DFT results

Task: estimate the optB88-vdW//r2SCAN+rVV10 result for bis(ethylcyclopentadienyl)ruthenium adsorbed on a full inhibitor layer of 1,3-dimethylimidazol-2-ylidene (bound by IMe + H* → C5H9N2*; 0.7 per nm²) on methyl-terminated amorphous SiO2 with residual OH (2.8 Si-CH3 and 1.4 OH per nm²), a model of SiOCH (A = 1.45 nm² per cell) (remark: not checked against measurements; one patch of a glass that a learned potential made; the slab may have a lower form).
Answer: non-dissociative adsorption energy (negative if bound) -1.15 eV